trigonal ordered K₀.₅Na₀.₅CdBi (space group P3̄m1, #164) / PET-OMAD-S (machine-learned potential) / formation energy -0.3 eV per atom
monoclinic yttrium gallium germanide YGaGe (space group P2/c, #13), m/n superlattice, m = 2, n = 2 / PET-OMAD-S (machine-learned potential) / formation energy -0.6 eV per atom